DFT results

hydroxylated monoclinic HfO2(-111), with 2.3 terminal OH and 2.3 bridging OH per nm², Hf atom (in C12H27HfO3; bonded to 3 O, and to 2 O of the surface) of the adsorbed product of the step O-H* + Hf(OtBu)4 → O-Hf(OtBu)3* + tBuOH, coverage 0.76 per nm² by r2SCAN ΔSCF on r2SCAN+rVV10 geometries (remark: its lab check passed, but had no case like this; the product may have lower forms; less sure for a transition metal in a compound) => Hf 4f7/2 core-level shift with respect to the substrate line 0.04 eV, initial-state contribution to the Hf 4f7/2 core-level shift relative to the substrate peak -0.18 eV, final-state component of the Hf 4f7/2 CLS (referenced to the substrate line) 0.22 eV
amorphous SiO$_2$ with 4.1 OH groups/nm², Hf atom (in Br2Hf; bonded to 2 Br, and to 2 O of the surface) of the adsorbed product of the step O-H* + O-HfBr3* → (O)2HfBr2* + HBr (earlier: HfBr4 binds at O-H and loses Br as HBr), coverage 0.69 per nm² by r2SCAN ΔSCF on r2SCAN+rVV10 geometries (remark: not checked against measurements; one small patch, and a learned potential made the glass; the surface is metastable, as it has a lower form; the product may have lower forms; less sure for a transition metal in a compound) => ΔE$_B$(Hf 4f7/2) relative to Hf bound to 4 Br in HfBr$_4$(g) -0.71 eV, initial-state Hf 4f7/2 chemical shift referenced to Hf bonded to 4 Br atoms in the free HfBr$_4$ molecule -0.49 eV, final-state contribution to the Hf 4f7/2 core-level shift relative to Hf bonded to 4 Br in gas-phase HfBr$_4$ -0.22 eV
clean (101)-oriented anatase-type TiO$_2$ surface, Hf atom (in Cl2Hf; bonded to 2 Cl, and to 4 O of the surface) of the adsorbed product of the step HfCl3* → HfCl2* + Cl* (earlier: HfCl4 dissociates at its bond to Cl), coverage 0.86 per nm² by r2SCAN ΔSCF on r2SCAN+rVV10 geometries (remark: not checked against measurements; the product may have lower forms; less sure for a transition metal in a compound) => ΔE$_B$(Hf 4f7/2) relative to Hf bound to 4 Cl in HfCl$_4$(g) -2.02 eV, initial-state Hf 4f7/2 chemical shift referenced to Hf bonded to 4 Cl atoms in the free HfCl$_4$ molecule -0.68 eV, final-state contribution to the Hf 4f7/2 core-level shift relative to Hf bonded to 4 Cl in gas-phase HfCl$_4$ -1.34 eV
bare Cu(111), Hf atom (bonded to 4 Cl, and to 4 Cu of the surface) of intact adsorbed HfCl4, coverage 1.14 per nm² by RPBE ΔSCF on r2SCAN+rVV10 geometries (remark: not checked against measurements; less sure for a transition metal in a compound) => Hf 4f7/2 binding energy shift relative to Hf bonded to 4 Cl in gas-phase HfCl$_4$, with the work function of the adsorbate-free surface added -3.46 eV
hydroxylated α-Al$_2$O$_3$(0001) slab carrying 15.3 bridging OH groups per square nanometer of surface, Hf atom (in HfI3; bonded to 3 I, and to 3 O of the surface) of the adsorbed product of the step O-H* + HfI4 → O-HfI3* + HI, coverage 0.73 per nm² by r2SCAN ΔSCF on r2SCAN+rVV10 geometries (remark: not checked against measurements; the product may have lower forms; less sure for a transition metal in a compound) => ΔE$_B$(Hf 4f7/2) relative to Hf bound to 4 I in HfI$_4$(g) -2.44 eV, initial-state Hf 4f7/2 chemical shift referenced to Hf bonded to 4 I atoms in the free HfI$_4$ molecule -1.95 eV, final-state contribution to the Hf 4f7/2 core-level shift relative to Hf bonded to 4 I in gas-phase HfI$_4$ -0.49 eV